DFT results

the W-Mo compound W6Mo (R-3) was studied in DFT-r2SCAN, where its bare intraband plasma frequency ħω_p equals 7.17 eV, its minimum principal-axis bare plasma energy ħω_p,min equals 7.09 eV, its ħω of the lowest plasmon equals 10.43 eV, its opaque-surface solar absorptance α_sol equals 38 %, its T_vis of a 10 nm film equals 16 % and its hyperbolic spectral bandwidth Δ(ħω) equals 0.00 eV.
calcium titanium nitride (Ca7TiN6) (Ibam) was studied in DFT-r2SCAN, where its nearest-neighbour bond length d(Ti–N) equals 1.93 Å and its nearest-neighbour bond length d(Ca–N) equals 2.38 Å.
ruthenium oxide (RuO4) (P-43n) was studied in r2SCAN+rVV10, where its E(VB) − E(VB−1) equals 0.00 eV.
AuNpO2(TeO3)2 (C2/m) was studied in r2SCAN shifted to the HSE06 gap + spin-orbit coupling, where its long-wavelength index of refraction equals 2.46, its high-frequency dielectric constant equals 6.05, its index of refraction n for 589 nm light equals 2.10, its Δn (long-wavelength limit) equals 0.332, its birefringence at a wavelength of 589 nm equals 0.131 and its direct absorption edge (α = 1 μm⁻¹) equals 1.39 eV.
Within r2SCAN+rVV10, BaGeS3 (C2/m) is found to have an elastic tensor component C44 of 21.6 GPa, an elastic tensor component C55 of 23.7 GPa, an elastic tensor component C66 of 9.8 GPa, an elastic tensor component C15 of 6.9 GPa, an elastic tensor component C25 of -0.3 GPa and an elastic tensor component C35 of 6.9 GPa.
Fe2CrCl8 (Cm) was studied in r2SCAN+U+rVV10, where its average electron effective mass equals 27.00 m₀.
titanium vanadium sulfide (Ti3VS6) (R-3) was studied in DFT-r2SCAN, where its bulk modulus equals 69 GPa.
the Ca-La-Zn compound CaLa3Zn2 (Pmc2_1) was studied in DFT-r2SCAN, where its bulk modulus equals 33 GPa.
Within DFT-r2SCAN, YMgScS4 (Imma) is found to have a V/N of 23.1 Å³ per atom.
the Ca-In compound Ca6In5 (Immm) was studied in DFT-r2SCAN, where its lightness in the CIE L*a*b* color space equals 76, its a* value equals 3, its CIE 1976 b* coordinate equals -3 and its chroma C* equals 4.
magnesium chromium oxide (Mg2Cr2O7) (C2/m) was studied in r2SCAN+U, where its E_form equals -2.26 eV per atom.
Within DFT-r2SCAN, the Y-Mg-Zn compound YMgZn17 (R3m) is found to have a bulk modulus of 87 GPa.
Within DFT-r2SCAN, Ag2CuSiSe4 (I-4) is found to have a lightness in the CIE L*a*b* color space of 48, an a* value of -3, a CIE 1976 b* coordinate of -12 and a chroma C* of 12.
Within DFT-HSE06, CdCoP2O7 (P1) is found to have a maximum absolute local magnetic moment on Co (atomic-sphere integration) of 2.66 μB.
ZnUSbO6 (P-31c) was studied in r2SCAN+U, where its 3d orbital population per Zn atom (occupied states) equals 9.9, its band center ε_3d − E_VBM of occupied Zn states equals -4.60 eV, its 6d orbital population per U atom (occupied states) equals 1.5, its band center ε_6d − E_VBM of occupied U states equals -3.87 eV, its 5f orbital population per U atom (occupied states) equals 2.5 and its band center ε_5f − E_VBM of occupied U states equals -1.32 eV.
the Zr-Cr-Pd compound Zr2CrPd (P4/mmm) was studied in DFT-r2SCAN, where its ε1 at 633 nm equals -0.34 and its imaginary dielectric function ε2(633 nm) equals 22.